Q: What does HSE06+D3(BJ)//r2SCAN+rVV10 give for Ru_6 on clean α-Al₂O₃(0001) (unreacted with the surface) (remark: the same calculation in r2SCAN+rVV10 missed its lab check; the program warned about an electronic state; the flat form isn't level)?
A: The energy of the heaped or upright form less the flat-lying form is 0.79 eV.

Q: What does DFT-r2SCAN give for a Zn atom (bonded to 4 O; 3.32 Å from the defect) at interstitial H (charge -1; as H on metal; nearest metals Zn at 1.7 Å, In at 2.0 Å, Zn at 2.5 Å, Ga at 3.1 Å and Zn at 3.1 Å) in non-crystalline In–Ga–Zn oxide with [In]:[Ga]:[Zn] = 1:1:2 (remark: not checked against measurements; a learned potential made the glass; usually not the lowest form at this charge; without the cell's charged background, about 0.2 eV higher per unit of positive charge; with the core hole its sign may differ)?
A: The initial-state Zn 1s binding energy relative to the average for zinc in the defect-free film is -0.07 eV and the defect-induced initial-state shift in the Zn 1s binding energy of the same atom is 0.01 eV.